First-principles data

When a surface Ru atom (bonded to H and 9 Ru; level with the adsorbate-free surface's top heavy atom; one of 3 alike) beside intact adsorbed Hf(OtBu)4 on adsorbate-free Ru(0001) (surface coverage 0.63 nm⁻²) is calculated with r2SCAN on r2SCAN+rVV10 geometries, the ground-state Bader charge of Ru is -0.02 e and the Bader charge on Ru in the core-hole state, including the charge of the hole is -0.29 e.

When an added Ru atom in a-SiBCN (8% H) (q = +1, mean over supercells) is calculated with DFT-r2SCAN (remark: the glass is a bond-switching model; charge or spin leaves the guest in some cells; an electronic state is unsure), the Bader charge of Ru at the transition state of migration is 0.13 e and the transition-state strain energy of the glass matrix for migration is 0.75 eV.